Computed values

At the HSE06 hybrid DFT level, Be3H4ClF in P1 shows an enthalpy of formation of -0.8 eV per atom.